First-principles data

* Sc2InTe2S2 (C2/m): RPA@r²SCAN (remark: doubtful: it includes the strain energy of another functional's geometry) energy of mixing ΔE_mix (reference states: Sc3Te2S2 and In3Te2S2, both in space group C2/m) 20.46 meV atom⁻¹